Within HSE06, the (100) surface plane of LaIrRhSb$_{2}$ (P4/nmm) (9.1 Å thin film) is found to have a calculated bandgap of 0.00 eV.
ordered InP$_{0.8}$Sb$_{0.2}$ (Imm2) was studied in HSE06, where its calculated bandgap equals 0.63 eV.
Within HSE06, the (110) surface of Pt4AuCu (P4/mmm) (7.8 Å film) is found to have a calculated bandgap of 0.00 eV.
A sheet of Hf2SnS6 (P-31m) (2 layers) was studied in HSE06+D3, where its calculated bandgap equals 1.64 eV.
Within HSE06, the (010) surface of ScZrZn3 (Cmcm) (12.7 Å film) is found to have a calculated bandgap of 0.00 eV.
The (001) surface plane of Pd$_{8}$AuIn$_{2}$ (C2/m) (12.1 Å thin film) was studied in HISS, where its calculated bandgap equals 0.00 eV.
Within HISS, In5Ga3 (Fmmm) is found to have a calculated bandgap of 0.00 eV.
In$_{6}$TeSeF$_{14}$ (Cm) was studied in B3LYP, where its calculated bandgap equals 3.48 eV.